crystal, symmetry, system, method, remark, result
tetragonal Mn3FeAl4, P4/mmm, "point defect Ga_{Fe}, 1 in 4", r2SCAN, doubtful: it includes the strain energy of another functional's geometry, substitution energy -0.38 eV
Ti6O7, C2/m, "N substituting for O (site 3 of 4), 1 in 14", PBEsol, -, density of states within about 0.4 eV of the Fermi level 0.391 states/eV per atom
orthorhombic IrCuAl2, Cmme, "point defect Cu_{Al}⁰ (14-fold site), 32-atom cell, from the pure elements", optB86b-vdW, doubtful: it includes the strain energy of another functional's geometry, formation energy 1.33 eV
(11-20) rhombohedral ordered ZnS0.25Se0.5Te0.25 surface, R3m, 4.0 Å film, HSE06, -, computed smallest direct gap 3.484 eV
(11-20) trigonal CsHgBiF6 surface, P312, 12.5 Å film, r2SCAN+D4, -, electron affinity 2.86 eV
trigonal MgPb3Sn2S6, P3m1, "point defect Cl_{S} (site 6 of 6), 1 in 18", r2SCAN+rVV10, doubtful: it includes the strain energy of another functional's geometry, substitution energy -0.11 eV
NbW, -, "(010)-oriented film, about 11 Å thick ({100} on the underlying cubic axes), with Mo for the outermost W", HSE06, -, computed band gap 0.00 eV
HfNbSeSTe2, P1, -, r2SCAN+D3(BJ), -, volume 25.5 Å³/atom